We ran r2SCAN+rVV10 on YSi2 (11-20) [P6/mmm]/Ge (111) [Fd-3m] (remark: this method failed a lab check: work of separation) and found that its work of separation per unit area is 1.44 J/m². When Pd (111) [Fm-3m]/FePt (101) [P4/mmm] is calculated with r2SCAN+rVV10, the work of separation per unit area is 4.25 J/m², the shortest interatomic distance across the interface is 2.66 Å and the contact potential difference Φ(Pd) − Φ(FePt) is 0.606 eV. When R3c LiTaO3(11-20) on P63/mmc LiO(11-20) is calculated with r2SCAN+rVV10, the work of separation per unit area is 1.93 J/m², the shortest interatomic distance across the interface is 1.87 Å and the dipole potential step across the interface is 1.53 eV. We ran r2SCAN+rVV10 on OsP2 (101) [Pnnm]/CsCl (110) [Pm-3m], coincidence cell 3 and found that its work of separation per unit area is 0.438 J/m², its shortest interatomic distance across the interface is 2.58 Å and its dipole potential step across the interface is 1.77 eV. We ran r2SCAN+rVV10 on Rh (110) [Fm-3m]/Bi4Ge3O12 (110) [I-43d] (remark: this method failed a lab check: work of separation) and found that its work of separation per unit area is 1.73 J/m². We ran r2SCAN+rVV10 on ZrTe3 (101) [P2_1/m]/Cu (100) [Fm-3m], coincidence cell 4 and found that its work of separation per unit area is 1.41 J/m², its shortest interatomic distance across the interface is 2.42 Å and its contact potential difference Φ(ZrTe3) − Φ(Cu) is 0.155 eV. We ran r2SCAN+rVV10 on YSe (100) [Fm-3m]/AlAs (110) [F-43m], coincidence cell 2 (remark: this method failed a lab check: work of separation) and found that its work of separation per unit area is 0.912 J/m². When CdSe (110) [F-43m]/MgF2 (101) [P4_2/mnm], coincidence cell 2 is calculated with r2SCAN+rVV10, the work of separation per unit area is 0.283 J/m², the shortest interatomic distance across the interface is 2.40 Å and the dipole potential step across the interface is 0.0294 eV. When Ni3S2 (10-11) [R32]/AuSn4 (010) [Ccce], coincidence cell 2 is calculated with r2SCAN+rVV10, the work of separation per unit area is 0.896 J/m², the shortest interatomic distance across the interface is 2.57 Å and the contact potential difference Φ(Ni3S2) − Φ(AuSn4) is 0.335 eV. We ran r2SCAN+rVV10 on HfO2 (11-1) [P2_1/c]/AgInTe2 (001) [I-42d] and found that its work of separation per unit area is 0.441 J/m², its shortest interatomic distance across the interface is 2.12 Å and its dipole potential step across the interface is -1.12 eV. We ran r2SCAN+rVV10 on ScSb (100) [Fm-3m]/Sr3BiN (110) [Pm-3m] (remark: this method failed a lab check: work of separation) and found that its work of separation per unit area is 0.651 J/m². We ran r2SCAN+rVV10 on Im-3m Na(110) on P6/mmm YbSi2(11-21), fit 2 and found that its work of separation per unit area is 1.27 J/m² and its shortest interatomic distance across the interface is 2.93 Å. When Zn(0001) on TaN-ended Ta2N(10−11) (ε-Fe2N structure) is calculated with r2SCAN+rVV10, the interface separation energy is 1.92 J/m², the min(W_sep, 2γ_metal) is 1.15 J/m², the Young–Dupré contact angle is 0 deg and the film–substrate separation is 1.98 Å. We ran r2SCAN+rVV10 on BeS (110) [F-43m]/BiGaO3 (100) [Pcca] and found that its work of separation per unit area is 1.16 J/m², its shortest interatomic distance across the interface is 1.56 Å and its dipole potential step across the interface is 1.84 eV. When GaAs (110) [F-43m]/Bi2MgO6 (110) [P4_2/mnm] is calculated with r2SCAN+rVV10, the work of separation per unit area is 1.99 J/m², the shortest interatomic distance across the interface is 1.74 Å and the dipole potential step across the interface is -1.98 eV. We ran r2SCAN+rVV10 on TiSi2 (111) [Fddd]/BaMg2As2 (0001) [P-3m1] (remark: this method failed a lab check: work of separation) and found that its work of separation per unit area is 1.03 J/m². When Sn (110) [I4_1/amd]/PdCoO2 (01-12) [R-3m], coincidence cell 2 is calculated with r2SCAN+rVV10, the work of separation per unit area is 1.53 J/m², the shortest interatomic distance across the interface is 2.13 Å and the contact potential difference Φ(Sn) − Φ(PdCoO2) is -0.506 eV. When P-62m Pd2Si(11-21) on Fm-3m Pd(111) is calculated with r2SCAN+rVV10, the work of separation per unit area is 3.87 J/m², the shortest interatomic distance across the interface is 2.30 Å and the contact potential difference Φ(Pd2Si) − Φ(Pd) is -0.245 eV. We ran r2SCAN+rVV10 on Ag (111) [Fm-3m]/Hf2Ge (112) [I4/mcm] and found that its work of separation per unit area is 2.30 J/m², its shortest interatomic distance across the interface is 2.59 Å and its contact potential difference Φ(Ag) − Φ(Hf2Ge) is 0.715 eV. We ran r2SCAN+rVV10 on PdCoO2 (01-12) [R-3m]/Ni3C (01-12) [R-3c] and found that its work of separation per unit area is 2.59 J/m², its shortest interatomic distance across the interface is 1.84 Å and its contact potential difference Φ(PdCoO2) − Φ(Ni3C) is 0.421 eV. When Ni3Se2 (10-11) [R32]/WSe2 (0001) [P6_3/mmc] is calculated with r2SCAN+rVV10 (remark: this method failed a lab check: work of separation), the work of separation per unit area is 0.387 J/m². We ran r2SCAN+rVV10 on C2/m BiSe2(10-1) on P-3m1 Mg3Sb2(10-11) and found that its work of separation per unit area is 0.749 J/m², its shortest interatomic distance across the interface is 2.52 Å and its dipole potential step across the interface is 0.671 eV. When Na3As (0001) [P6_3/mmc]/InP (111)B [F-43m] is calculated with r2SCAN+rVV10, the work of separation per unit area is 1.11 J/m², the shortest interatomic distance across the interface is 2.55 Å and the dipole potential step across the interface is -1.64 eV. When MoO2 (101) [P4_2/mnm]/TiAlN2 (001) [P4/mmm] [rock salt (100)] is calculated with r2SCAN+rVV10, the work of separation per unit area is 3.29 J/m² and the shortest interatomic distance across the interface is 1.89 Å.